Computed values

[DFT-LDA] MgZnGa in P63/mmc: average volume per atom = 16 Å³ per atom